| formula | symmetry | functional | remark | energy of mixing from RbAlO2 and RbGaO2 in the Fd-3m structure [meV/atom] |
|---|---|---|---|---|
| ordered RbAl0.75Ga0.25O2 | #115 | SevenNet-0+D3(BJ) (machine-learned potential) | doubtful: the cell and its end members may not have kept one structure | -2.219 |